DFT results

With PBEsol+D3(BJ), we obtain for Sr4HgSn2 in R-3m a theoretical gap between filled and empty levels of 0.103 eV. Calculations on the (1 0 0) surface of ordered NiGe0.25Si0.75 in Pmn21 (8.3 Å film) with SevenNet-l3i5 (machine-learned potential) yield a surface energy of 1.56 J/m².